First-principles data

* wurtzite AlN (space group P63mc), Ir on Al's site, charge -2, spin 1, about C3v symmetry: PBEsol on HSE06 geometries total spin-up minus spin-down population of the Al atoms 0.20 electrons, total spin-up minus spin-down population of the Ir atoms 1.17 electrons, total spin-up minus spin-down population of the N atoms 0.63 electrons
* a-InGaO (In:Ga = 2:1), In atom (bonded to 6 O at 2.06 to 2.23 Å), defect-free, melt-quenched sample 3: r2SCAN meta-GGA (remark: such values missed their lab check, which had only other elements; a learned potential made the glass) C_Q (e²qQ/h) of ¹¹⁵In -168 MHz, quadrupolar asymmetry 0.61
* Q³ α-cristobalite SiO2(101) surface (4.9 SiOH nm⁻²), band of the bend of OH bonded to Si (2 modes per cell) at the reacting site after the step Hf-O-H* + GaMe3 → Hf-O-GaMe2* + CH4 (earlier: HfCl4 binds at O-H and loses Cl as HCl, then H2O replaces the grafted group's Cl with OH, releasing HCl (three times)), slab model with a cell area of 1.6 nm²: rev-vdW-DF2 (remark: not checked against measurements; the product may have lower forms) surface-normal component of the infrared intensity per cell 160 km/mol
* monoclinic zirconia (space group P2_1/c), native O interstitial, total magnetization (μB): 0 for q = +2, 1 for q = +1: HSE06 hybrid DFT (remark: a lower electronic state was found; one charge is never the lowest (negative U); the host also self-traps holes; such energies were too low in their lab check) vertical photoionization energy for hole emission from charge state +2 4.91 eV
* TiN (space group Fm-3m), cleavage through a sheet of Hf on Ti sites in the (100) plane, 2.79 Hf per nm² or 1 per 4 primitive cells of the plane, neutral cell, cut between atomic planes 2.12 Å apart, with Ti and N outermost on both sides: r2SCAN+rVV10 on r2SCAN geometries (remark: not checked against measurements) change in relaxed work of separation per Hf atom (bulk-to-surface segregation energy, negative if embrittling) -0.38 eV, change in relaxed work of separation ΔW_sep/W_sep,0 relative to the pure crystal -4.8 %, relaxed cleavage energy (sum over both faces) 3.41 J/m2
* Al(C2H4)(C2H5)2 + H2 abstraction channel of the gas-phase H + Al(C2H5)3 reaction: CCSD(T)//ωB97X-D3(BJ) ΔHr(T = 298 K) -72.6 kJ mol⁻¹
* 4H-SiC (space group P63mc), C on Si's site next to Mg on Si's site, 4H polytype, charge -1, spin 1/2, on the quasi-cubic site of Si and the quasi-cubic site of Si, about C1 symmetry, nucleus: Si with 4 C at 1.86 to 1.93 Å, 1.93 Å from the atom with the most spin, mean of 2 alike: r2SCAN on HSE06 geometries (remark: the isotropic part lacks core polarization) A_iso(²⁹Si) 27.0 MHz, anisotropic ²⁹Si hyperfine constant b (A∥ = a + 2b) 0.61 MHz
* zinc-blende GaAs (space group F-43m), Ga on As's site next to S on As's site, charge +1, spin 1, about Cs symmetry, nucleus: Ga with 3 As at 2.44 to 2.47 Å and 1 Ga at 2.52 Å, 2.52 Å from the atom with the most spin: DD-PBE0 on HSE06 geometries (remark: the ground state is unsure) site spin magnetisation (Voronoi-cell integration) 0.141 electrons
* dissociation of adsorbed Si3H8 into adsorbed SiH3SiH2 and SiH3 on the Si-terminated (111) surface of C54 TiSi2 carrying 3.7 N(CH3)2 per nm², periodic surface cell of 1.36 square nanometres: harmonic transition-state theory on rev-vdW-DF2 (remark: this method missed its lab check on clean surfaces' barriers; the layer rearranges into a higher form than its reference, and a lower one may exist; a lower path, on which other bonds change too, may exist; any barrier to entering the layer is left out) log10 of the probability of reaction per impinging gas molecule at 300 °C, provided the layer does not block it -14.6
* formation of CH3* and N* from adsorbed CH3N on (010)-oriented ScSi with Sc/Si surface termination (Miller indices for c < a < b): RPBE//rev-vdW-DF2 (remark: not checked against measurements) reaction energy relative to isolated adsorbed species, without coadsorbate interactions -0.52 eV
* CoSn (space group P6/mmm), structure type CoSn, shear plane (0001), shear direction [-12-10], other σij = 0: r2SCAN meta-GGA (remark: this method missed its lab check; run without spin, though a magnetic state lies lower at the highest stress) ideal shear strength (first maximum of the true stress) 12.6 GPa, theoretical shear strength normalised by the shear modulus 0.157
* Mo2C (dimolybdenum carbide) (space group Pbcn), Sn diffusing by the vacancy mechanism, replacing molybdenum, paired with a molybdenum vacancy, with a < c < b: optB86b-vdW on r2SCAN geometries (remark: the same calculation in r2SCAN missed its lab check) activation energy of diffusion at a fixed vacancy concentration 2.39 eV
* reaction W(CH3)6* → W(CH3)5* + CH3* on Si-terminated tetragonal WSi2(112) precovered with 4.8 I per nm², periodic surface cell of 1.24 square nanometres: RPBE//rev-vdW-DF2 (remark: the barrier may be too high, as the path starts above the reactants' lowest state; the surface itself rearranges; the layer rearranges into a higher form than its reference, and a lower one may exist; the path may rise further; only an estimate, as no saddle converged) transition-state level on the energy profile, with the gas-phase reactant as zero 2.20 eV
* TiC (space group Fm-3m), added Rh atom, having taken the site of one C, which it pushed off: r2SCAN meta-GGA q_Bader(Rh) -0.60 e, Rh magnetic moment 0 Bohr magnetons, relaxation volume ΔV_rel 20.1 Å³, shortest rhodium-carbon distance 2.04 angstrom, shortest rhodium-titanium distance 2.28 angstrom
* first intermediate for Sc-N bond breaking with aqueous HF2⁻ as the etching species (ScN represented by the ScCl2(H2O)-NHSc(OH)2(H2O) cluster), 3 further explicit waters, etchant at 1 mol/L, a path on which the metal first binds the new group; at this point: with the bond whole and a new group other than water on the metal: ωB97M-V/SMD//B3LYP-D4 Wiberg bond index of the Sc–N bond to the leaving group 0.43, partial charge on the central Sc from IAO population analysis 1.18 e, q_IAO(leaving N) -1.00 e, WBI(Sc–F, new bond) 0.64
* β-Si3N4(0001) with NH2 and NH coverages of 6.0 and 6.0 nm⁻², band of the Si-N stretch of NH2 bonded to Si (mixed with the motion of the slab's own bonds; 3 modes per cell) at the reacting site after the step N-H* + Hf(MeCp)2Me(OMe) → N-Hf(MeCp)2(OMe)* + CH4, slab model with a cell area of 1.5 nm²: DFT (PBEsol) (remark: not checked against measurements; the product may have lower forms; rough, from few k-points) integrated IR absorption intensity per cell, summed over both in-plane polarisations 230 km/mol